Computed values

Formula & Case & Method & Remark & Isotropic hyperfine coupling constant of ¹⁷⁷Hf [MHz] & Dipolar ¹⁷⁷Hf hyperfine coupling constant T (A∥ = a$_{iso}$ + 2T) [MHz] \\
\hline
monoclinic hafnium oxide & Sr$_{Hf}$-Nb$_{Hf}$ pair, charge -2, spin 1/2, about C1 symmetry, nucleus: Hf with 7 O at 2.04 to 2.25 Å, 3.55 Å from the atom with the most spin & DD-PBE0 on HSE06 geometries & hardly checked against measurements for such a metal; the isotropic part lacks core polarization & 6.31 & 0.28 \\